DFT results

## Zr$_4$AgAu$_3$Zn$_8$ intermetallic (Imm2, #44)
HSEsol results
remark: doubtful: it includes the strain energy of another functional's geometry
energy of mixing ΔE$_{mix}$ (reference states: ZrAuZn$_2$ and ZrAgZn$_2$, both in space group Cmcm): 1.275 meV/atom

## Zr$_2$AgAuZn$_4$ intermetallic (Amm2, #38)
HSEsol results
remark: doubtful: it includes the strain energy of another functional's geometry
energy of mixing ΔE$_{mix}$ (reference states: ZrAuZn$_2$ and ZrAgZn$_2$, both in space group Cmcm): 2.428 meV/atom